First-principles data

Within DFT (PBEsol), ScGaAl6N8 in C2/m is found to have a mean bond length between the Sc site and its 6 nearest neighbours of 2.121 angstrom.

Within PBE+D3(BJ), BiScTa2Se8 in P2 is found to have a mean bond length between the Sc site and its 6 nearest neighbours of 2.710 angstrom.

Within DFT (PBEsol), Al1 Bi2 O6 Sc1 in C2/m is found to have a mean bond length between the Sc site and its 6 nearest neighbours of 2.027 angstrom.

Cu2 In1 O4 Sc1 in P2/m was studied in r2SCAN meta-GGA, where its mean bond length between the Sc site and its 6 nearest neighbours equals 2.135 angstrom.